First-principles data

When the (011) surface of BaF4 in P21/m (ending in half a plane of F over half a plane of F and F) is calculated with DFT-r2SCAN, the Δz of surface F (positive away from the slab center) is 0.26 Å. When the ZnMgO₂ (112̄0) surface in P3m1, #156 (top layer ZnMgO2, then ZnMgO2, from the bulk band edges) is calculated with DFT-HSE06, the CBM depth below vacuum is 3.08 eV. We ran r²SCAN with HSE06 band edges on Hᵢ in In₂Sr₂O₅ in C2/m, #12 (at the allowed chemical potentials that minimize its formation energy) and found that its formation energy at the VBM for charge state +1 is -1.54 eV, its formation energy at the VBM for charge state 0 is 1.47 eV and its formation energy at the VBM for charge state -1 is 5.00 eV. We ran r²SCAN with HSE06 band edges on Sn_In in ScInB₂O₆ in R3̄, #148 (at the allowed chemical potentials that minimize its formation energy) and found that its formation energy (EF = Eg/2) is -0.19 eV. When V_N in γ-Ge₃N₄ is calculated with r²SCAN with HSE06 band edges, the full width at half maximum of the emission band at 300 K for electron capture at charge +2 is 0.56 eV. We ran DFT-r2SCAN on the WTi (100) surface in Fd3̄m, #227 (top layer WTi, then WTi) and found that its magnetization integrated within the sphere around each topmost Ti atom is 0.23 μ_B. We ran DFT-r2SCAN on the Rh₃RuLa₂P₄ (112) surface in P4̄m2, #115 (top layer Rh, then P) and found that its surface energy γ is 1.16 J/m². We ran DFT-r2SCAN on the (100) surface of B11 ZrAg in P4/nmm (ending in half a plane of ZrAg over ZrAg) and found that its average surface stress (fxx + fyy)/2 (positive in tension) is 2.1 N/m. We ran DFT-HSE06 on the monoclinic MoGd₂O₆ (110) surface (top layer O, then O, O, Mo, 2 O, Gd and O, from the bulk band edges) and found that its VBM depth below vacuum is 8.61 eV. When the Co₃ScC (111) surface in Pm3̄m, #221 (top layer half a layer of C, then ScCo₃) is calculated with DFT-r2SCAN, the surface energy γ is 2.31 J/m². We ran r²SCAN with HSE06 band edges on N vacancy in MgCN2 in R-3m (remark: further charges may be stable) and found that its zero-phonon transition energy for hole capture by the q = 0 defect is 3.96 eV, its lattice relaxation energy for hole capture by the 0 charge state is 1.35 eV, its mean phonon energy Eph for capture of a hole by the 0 charge state is 105 meV, its lower bound on the electron–phonon coupling strength (Huang–Rhys S) for hole capture at defect charge 0 is 12.9, its classical barrier for nonradiative hole capture in charge state 0 is 1.26 eV and its peak photon energy emitted if hole capture by the 0 charge state is radiative is 2.61 eV. When P_Al in zinc-blende AlP in F4̄3m, #216 is calculated with DFT-HSE06, the full width at half maximum of the emission band at 300 K for hole capture at charge +1 is 0.34 eV. When the (100) surface of Ge3O4 in P42/mbc (ending in Ge (out of GeO2) over 2 O (out of GeO2) and Ge, from the bulk band edges) is calculated with DFT-HSE06, the VBM depth below vacuum is 5.24 eV. We ran r²SCAN with HSE06 band edges on Hᵢ in Zn₂MgSe₃ in Cc, #9 and found that its transition level (+/-) above Ev is 1.60 eV and its transition level (+/-) below Ec is 1.18 eV. When Sᵢ in BeHgS₂ in Pna2₁, #33 (at the allowed chemical potentials that minimize its formation energy) is calculated with r²SCAN with HSE06 band edges, the formation energy at the VBM for charge state +2 is 0.53 eV, the formation energy at the VBM for charge state +1 is 1.30 eV, the formation energy at the VBM for charge state 0 is 2.10 eV and the formation energy at the VBM for charge state -2 is 7.30 eV. We ran DFT-r2SCAN on the RhCaSr₃O₆ (022̄1) surface in R3̄c, #167 (top layer O (out of SrCaO₂), then Sr, from the bulk band edges) and found that its CBM depth below vacuum is 3.08 eV.